Simulation summary

CoIr in Pmma
functional: r2SCAN meta-GGA
sizes of spin moments (with spin-orbit coupling, Co): 1.97 μB
sizes of spin moments (with spin-orbit coupling, Ir): 0.37 μB

rhombohedral CoCr3Ta2 in R-3m, rhombohedral
functional: r2SCAN meta-GGA
sizes of spin moments (with spin-orbit coupling, Cr): 0.62 μB
sizes of spin moments (with spin-orbit coupling, Co): 1.63 μB
net spin moment (with spin-orbit coupling): 3.48 μB per formula unit

monoclinic WCaSbO6 in C2/c, monoclinic
functional: r²SCAN+U
sizes of spin moments (with spin-orbit coupling, W): 0.41 μB

orthorhombic Pb3Pt2PdEu2La in Amm2, orthorhombic
functional: r2SCAN meta-GGA
sizes of spin moments (with spin-orbit coupling, Eu): 6.73 μB

TiTaNb2 in P4/mmm
functional: r2SCAN meta-GGA
sizes of spin moments (with spin-orbit coupling, Ti): 0.38 μB

rhombohedral Pu3AsO3 in R-3, rhombohedral
functional: r2SCAN meta-GGA
sizes of spin moments (with spin-orbit coupling, Pu): 4.11 μB
sizes of spin moments (with spin-orbit coupling, As): 0.16 μB
net spin moment (with spin-orbit coupling): 14.56 μB per formula unit

monoclinic MnPb5S6 in C2/m, monoclinic
functional: r²SCAN+rVV10
sizes of spin moments (with spin-orbit coupling, Mn): 4.40 μB

AlCrSbO6 in P42nm
functional: r²SCAN+U
sizes of spin moments (with spin-orbit coupling, Cr): 1.76 μB

monoclinic PtNiGd2O6 in P2_1/c, monoclinic
functional: r²SCAN+U
sizes of spin moments (with spin-orbit coupling, Gd): 6.82 μB
sizes of spin moments (with spin-orbit coupling, Ni): 1.66 μB
net spin moment (with spin-orbit coupling): 1.99 μB per formula unit

tetragonal NiVHf2 in P4/mmm, tetragonal
functional: r2SCAN meta-GGA
sizes of spin moments (with spin-orbit coupling, V): 2.17 μB

triclinic Sn2PuNaCl8 in P-1, triclinic
functional: r²SCAN+U
sizes of spin moments (with spin-orbit coupling, Pu): 4.57 μB
net spin moment (with spin-orbit coupling): 4.86 μB per formula unit

orthorhombic FeCrHf in Imma, orthorhombic
functional: r2SCAN meta-GGA
sizes of spin moments (with spin-orbit coupling, Hf): 0.26 μB
sizes of spin moments (with spin-orbit coupling, Fe): 2.25 μB
net spin moment (with spin-orbit coupling): 1.78 μB per formula unit